Li2Lu2Pd2SnSi (R3m) by PET-OMat-S (machine-learned potential) → frequency of the lowest Γ-point optical mode (negative values denote imaginary frequencies) 61.32 cm^-1